compound	method	result
film of rhombohedral PdCoO2(01-12) on cubic KBr(100)	r²SCAN+rVV10	shortest interatomic distance across the interface 2.54 angstrom; interface dipole potential 1.34 eV
film of cubic MgPd(110) on orthorhombic PdS2(001)	r²SCAN+rVV10	shortest interatomic distance across the interface 2.37 angstrom; interface dipole potential -0.44 eV
film of cubic Ta(110) on cubic MgAl2O4(110)	r²SCAN+rVV10	shortest interatomic distance across the interface 2.18 angstrom; interface dipole potential 1.41 eV
film of cubic TmAu(111) on rhombohedral Ba3As2O8(0001)	r²SCAN+rVV10	shortest interatomic distance across the interface 2.25 angstrom; interface dipole potential 2.70 eV
P21212 Pd7Se4(100) on I-42d ZnGeP2(100)	r²SCAN+rVV10	shortest interatomic distance across the interface 2.31 angstrom; interface dipole potential 0.04 eV
R-3m PtCoO2(0001) on R-3 Y6WO12(10-11)	r²SCAN+rVV10	shortest interatomic distance across the interface 2.04 angstrom; interface dipole potential 3.30 eV
Fd-3m Si(111) on P-6c2 BaTiSi3O9(0001)	r²SCAN+rVV10	shortest interatomic distance across the interface 1.65 angstrom
film of orthorhombic IrGe(001) on HfO2(100) [Pca21]	r²SCAN+rVV10	shortest interatomic distance across the interface 1.89 angstrom; interface dipole potential 0.13 eV
film of orthorhombic ZrSi2(021) on rhombohedral RbTbSe2(10-14)	r²SCAN+rVV10	shortest interatomic distance across the interface 2.95 angstrom; interface dipole potential 1.22 eV
film of cubic TmMg(110) on tetragonal AgInSe2(101)	r²SCAN+rVV10	shortest interatomic distance across the interface 2.55 angstrom; interface dipole potential -1.62 eV
film of rhombohedral Bi4Se3(0001) on TiO2(101) [I41/amd]	r²SCAN+rVV10	shortest interatomic distance across the interface 2.91 angstrom; interface dipole potential -0.84 eV
film of tetragonal ZnGeAs2(100) on tetragonal ZnSnAs2(100), lattice match 3	r²SCAN+rVV10	shortest interatomic distance across the interface 2.41 angstrom
film of tetragonal SrGa4(112) on tetragonal InGaAs2(100) [zincblende (110)]	r²SCAN+rVV10	shortest interatomic distance across the interface 2.51 angstrom; interface dipole potential -0.72 eV
film of orthorhombic VB(010) on orthorhombic LaYO3(001)	r²SCAN+rVV10	shortest interatomic distance across the interface 1.84 angstrom
Pmmn Cu3Sn(100) on P-3m1 HfS2(0001)	r²SCAN+rVV10	shortest interatomic distance across the interface 2.62 angstrom; interface dipole potential -0.52 eV
P63/mmc WB2(10-12) on P21/c Ba2TiO4(001)	r²SCAN+rVV10	shortest interatomic distance across the interface 1.99 angstrom; interface dipole potential 2.47 eV
film of hexagonal ThNi2(10-11) on rhombohedral LiTaO3(11-20)	r²SCAN+rVV10	shortest interatomic distance across the interface 1.99 angstrom; interface dipole potential -0.83 eV
film of tetragonal TaP(101) on monoclinic LuNbO4(110)	r²SCAN+rVV10	shortest interatomic distance across the interface 2.04 angstrom; interface dipole potential 2.00 eV
Fd-3m NdPt2(110) on Fm-3m CaF2(110)	r²SCAN+rVV10	shortest interatomic distance across the interface 2.38 angstrom; interface dipole potential 1.92 eV
film of cubic Cu(111) on orthorhombic LaAsTe(101)	r²SCAN+rVV10	shortest interatomic distance across the interface 2.57 angstrom; interface dipole potential 1.13 eV
film of tetragonal ZnSnAs2(100) on cubic CuI(100), lattice match 2	r²SCAN+rVV10	shortest interatomic distance across the interface 2.30 angstrom
film of hexagonal LaCu2(10-10) on cubic Ag2O(110)	r²SCAN+rVV10	shortest interatomic distance across the interface 2.02 angstrom; interface dipole potential -1.66 eV
film of hexagonal Tc(0001) on orthorhombic YFeO3(110)	r²SCAN+rVV10	shortest interatomic distance across the interface 2.05 angstrom; interface dipole potential 0.46 eV
P-31m Ta2N(0001) on Pa-3 SrN2O6(111)	r²SCAN+rVV10	shortest interatomic distance across the interface 1.87 angstrom; interface dipole potential -0.06 eV